## In2AlSb3 in Imm2, No. 44
r²SCAN results
atomic volume: 33 Å^3/atom

## NbRuAl2 in I-4m2, No. 119
r²SCAN results
atomic volume: 15 Å^3/atom